First-principles data

compound & space group & case & functional & result \\
\hline
ordered Hf$_{0.5}$Zr$_{0.5}$O$_2$ & Pc & silver dopant on a hafnium site, polar orthorhombic phase, alternating Hf/Zr (001) layers, charge state -2, S = 1/2, approximately C1 symmetry & DD-PBE0 on HSE06 geometries & total net spin on silver atoms 0.52 electrons; total net spin on hafnium atoms 0.01 electrons; total net spin on oxygen atoms 0.47 electrons; total net spin on zirconium atoms 0.00 electrons \\
wurtzite ZnO & P63mc & Ag on Zn's site next to Mg on Zn's site, charge 0, spin 1/2, about C1 symmetry & HSE06 & total net spin on silver atoms 0.45 electrons; total net spin on magnesium atoms 0.00 electrons; total net spin on oxygen atoms 0.54 electrons; total net spin on zinc atoms 0.01 electrons \\
wurtzite AlN & - & silver dopant on an aluminum site, q = 0, S = 1, approximate C1 symmetry & DD-PBE0 on HSE06 geometries & total net spin on silver atoms 0.47 electrons; total net spin on aluminum atoms 0.03 electrons; total net spin on nitrogen atoms 1.50 electrons \\